Calculated properties

Calculations on amorphous Nb2O5 with DD-PBE0 on r2SCAN+rVV10 cells (remark: a learned potential made the glass) yield a calculated band gap including tail states of 4.53 eV. Calculations on amorphous In-Ga-Zn oxide (In:Ga:Zn = 5:1:3) with HSE06 (remark: a learned potential made the glass; this method's gaps are too narrow, to judge by measurements; larger cells give narrower gaps) yield a calculated band gap including tail states of 2.14 eV. With r²SCAN, we obtain for In-Ga-Zn-O in the amorphous phase, cation composition In:Ga:Zn = 1:2:1 (remark: a learned potential made the glass; this method's gaps are too narrow, to judge by measurements; larger cells give narrower gaps) a calculated band gap including tail states of 1.59 eV. Calculations on amorphous In-Ga-Zn oxide (In:Ga:Zn = 1:1:2) with HSE06 (remark: a learned potential made the glass; this method's gaps are too narrow, to judge by measurements; larger cells give narrower gaps) yield a calculated band gap including tail states of 2.49 eV. Calculations on amorphous In-W-O (In:W = 5:1) with HISS (remark: a learned potential made the glass; not checked against measurements; larger cells give narrower gaps) yield a calculated band gap including tail states of 3.72 eV. Calculations on In-Ga-Zn-O in the amorphous phase, cation composition In:Ga:Zn = 4:2:3 with G₀W₀@r2SCAN (remark: a learned potential made the glass; larger cells give narrower gaps) yield a calculated band gap including tail states of 2.56 eV. With DD-RSH-CAM (Thomas-Fermi range), we obtain for amorphous In-Zn-O (In:Zn = 2:1) (remark: a learned potential made the glass; this method's gaps are too wide, to judge by measurements; larger cells give narrower gaps) a calculated band gap including tail states of 3.34 eV. With DD-PBE0, we obtain for amorphous In-Ga-Sn oxide (In:Ga:Sn = 1:1:1) (remark: a learned potential made the glass; not checked against measurements; larger cells give narrower gaps) a calculated band gap including tail states of 3.37 eV. With DD-PBE0, we obtain for amorphous In-Sn-O (In:Sn = 1:1) (remark: a learned potential made the glass; not checked against measurements; larger cells give narrower gaps) a calculated band gap including tail states of 2.75 eV. Calculations on amorphous In-Sb oxide (In:Sb = 5:1) with DD-PBE0 (remark: a learned potential made the glass; not checked against measurements; larger cells give narrower gaps) yield a calculated band gap including tail states of 2.73 eV. With HISS, we obtain for In-Al-Zn-O in the amorphous phase, cation composition In:Al:Zn = 3:1:2 (remark: a learned potential made the glass; not checked against measurements; larger cells give narrower gaps) a calculated band gap including tail states of 3.36 eV. With HSE06, we obtain for amorphous In-W-Zn oxide (In:W:Zn = 3:1:2) (remark: a learned potential made the glass; not checked against measurements; this method's gaps are too narrow, to judge by measurements on In-Ga-Zn oxides; larger cells give narrower gaps) a calculated band gap including tail states of 2.92 eV. With DD-PBE0 on r2SCAN+rVV10 cells, we obtain for hydrogenated amorphous silicon nitride (SiN:H) with 20% H (remark: the glass is a bond-switching model) a calculated band gap including tail states of 6.19 eV. Calculations on amorphous InGaZnO4 with HSE06 on r2SCAN+rVV10 cells (remark: a learned potential made the glass) yield a calculated band gap including tail states of 2.66 eV. With HISS, we obtain for amorphous In-Sc-O (In:Sc = 5:1) (remark: a learned potential made the glass; not checked against measurements; larger cells give narrower gaps) a calculated band gap including tail states of 3.31 eV. With G₀W₀@r2SCAN, we obtain for amorphous In-Ga-Zn oxide (In:Ga:Zn = 10:1:1) (remark: a learned potential made the glass; larger cells give narrower gaps) a calculated band gap including tail states of 2.29 eV.